Simulation summary

- C<sub>7</sub>Ge (space group No. 215): PBEsol shear modulus (Hill average) 321.0 GPa, Young's modulus (Hill average) 730.1 GPa, highest zone-centre vibration of the computed cell 1202 cm⁻¹, energy of mixing from Ge and C in the Fd-3m structure 683.9 meV/atom, Poisson's ratio (Hill average) 0.137, Vickers hardness (empirical estimate) 48.47 GPa
- rock-salt KBr (space group Fm-3m): PBEsol shear modulus (Hill average) 8.32 GPa, Young's modulus (Hill average) 21.28 GPa, elastic constant C12 4.81 GPa, elastic constant C44 4.95 GPa, Poisson's ratio (Hill average) 0.279; vs observed: shear modulus 8 GPa (polycrystal, 97% dense), Young's modulus 27.4 GPa, C12 5.8 GPa (adiabatic), C44 5 GPa (NaCl type, single crystal), Poisson's ratio 0.272 (rock salt, 293 K, Hill average of single-crystal constants, resonance)